Simulation summary

We ran optB86b-vdW on AcCl2F (space group P63/mmc) and found that its density is 5.26 g/cm³ and its energy above competing phases is 39 meV/atom. When AgWF8 (space group P2_1) is calculated with r2SCAN+U, the density is 4.46 g/cm³ and the energy above competing phases is 34 meV/atom. When Rb2CoI4 (space group P2_1/m) is calculated with r2SCAN+U+rVV10, the density is 4.15 g/cm³ and the energy above competing phases is -32 meV/atom. When it is measured, the density is 4.02 g/cm³ (Sr2GeS4 type, single crystal, measured density). When GeVO3 (space group R-3) is calculated with r2SCAN+U, the density is 5.63 g/cm³ and the energy above competing phases is 76 meV/atom. We ran r2SCAN on CeInGaH (space group P3m1) and found that its density is 6.83 g/cm³, its energy above competing phases is 83 meV/atom, its cohesive energy is 3.40 eV/atom and its states at Fermi level is 0.05 per eV per atom. We ran r2SCAN+U on Cr2O5 (space group I2_13) and found that its density is 1.60 g/cm³, its energy above competing phases is 205 meV/atom and its states at Fermi level is 0.19 per eV per atom. When HSF (space group I-4) is calculated with r2SCAN+D4, the density is 1.97 g/cm³. We ran r2SCAN+rVV10 on RuCl2F (space group Immm) and found that its density is 4.19 g/cm³, its energy above competing phases is 26 meV/atom, its cohesive energy is 3.70 eV/atom and its states at Fermi level is 0.48 per eV per atom. When BiHgS2Cl (space group Pnma) is calculated with r2SCAN+rVV10, the density is 7.06 g/cm³, the energy above competing phases is 23 meV/atom and the cohesive energy is 2.72 eV/atom. When Ca2FeN2 (space group C2/m) is calculated with r2SCAN, the density is 3.49 g/cm³, the energy above competing phases is -27 meV/atom and the cohesive energy is 4.58 eV/atom. When SbTe (space group P-3m1) is calculated with r2SCAN, the density is 6.14 g/cm³, the energy above competing phases is 2 meV/atom, the cohesive energy is 2.51 eV/atom and the states at Fermi level is 0.02 per eV per atom. When Sr2Pd3Hg (space group R-3m) is calculated with r2SCAN, the density is 8.91 g/cm³, the energy above competing phases is 10 meV/atom, the cohesive energy is 3.35 eV/atom and the states at Fermi level is 0.28 per eV per atom. We ran r2SCAN on Cs2ThTeO6 (space group Fm-3m) and found that its density is 7.45 g/cm³, its energy above competing phases is 80 meV/atom and its cohesive energy is 4.91 eV/atom. We ran r2SCAN+D4 on C12N8S2 (space group Cmcm) and found that its density is 1.65 g/cm³ and its energy above competing phases is 453 meV/atom. When Sr2BC3N3 (space group Pm) is calculated with r2SCAN, the density is 2.82 g/cm³, the energy above competing phases is 451 meV/atom and the cohesive energy is 5.63 eV/atom. We ran r2SCAN+U on CoMn2Br6 (space group Pnnm) and found that its density is 4.55 g/cm³ and its energy above competing phases is 55 meV/atom.